Simulation summary

the RPA on formation and cohesion (on r2SCAN's orbitals) gives PtLa$_{2}$Ge [P2$_{1}$/m] a RPA energy of formation ΔE$_{f}$ of -0.95 eV atom⁻¹.